Computed values

Within DFT-r2SCAN, C4H7I2NS2 [Cc] is found to have a longest N bond length in the first coordination shell of 1.463 Å.